First-principles data

| Formula | Symmetry | System | Theory | Result |
|---|---|---|---|---|
| GeN₂Zn | Pna2₁ | lattice fixed to that of ZnSiN₂ | GGA-PBE | average electron effective mass 0.21 mₑ |
| GeO₄Si | P1 | P1 ordering, 62% unlike pairs | GGA-PBEsol | ΔEf -2.3 eV atom⁻¹ |
| Ge₄PbSi₃ | P3m1 | - | GGA-PBEsol | D_calc 5.119 g/cc; average nearest-neighbor distance ⟨dNN⟩ 2.443 Å; unit-cell parameter a 4.039 Å; unit cell dimension c 13.36 Å; Pb-site bond length averaged over the 4 nearest neighbours 2.594 Å |
| hafnium zirconium oxide HfZrO₄ | I4₁/a | - | HSE06@PBE | calculated band gap Eg 6.3 eV |